Computed values

We ran PBE0 on CdZnSi$_2$As$_4$ (space group I-4) and found that its lowest zone-centre optic mode frequency (negative when imaginary) is 64.57 cm^-1.
We ran GGA-PBEsol on Mg$_2$CdHgZn$_2$Te$_6$ (space group P2) (+2.4% (001) biaxial strain, out-of-plane dimension fixed) and found that its calculated E$_g$ (direct) is 0.387 eV.
We ran r2SCAN+rVV10 on Mo3Cu (space group Pm-3n) (on the lattice of Mo3Al) and found that its calculated electronic band gap is 0.00 eV.
When In2AlBSb4 (space group Amm2) is calculated with PET-OMat-S (machine-learned potential), the average volume per atom is 29.9 Å^3/atom.